First-principles data

reaction [B(OH)3] + C2H4O2 ⇌ [B(C2H3O2)(OH)2] + H2O in aqueous solution, ligand, in any protonation state: acetate by r2SCAN-D4/SMD//B3LYP-D4 with 12 explicit outer waters (remark: not checked against measurements, and ωB97M-V/SMD's mean absolute error on binding constants is 1.8 log units) -> log K at 25 °C -6.2
bare W(100), one impact of a neutral 25 eV He atom, incident along the normal, on a line that passes 1.36 Å from W at the top and 1.23 Å from W 1.5 Å below the top, slab at 0 K, at the moment of the greatest force on the projectile by r²SCAN (remark: not checked against measurements; one trajectory, not a mean) -> potential energy relative to the slab at rest and the projectile at infinity 16.02 eV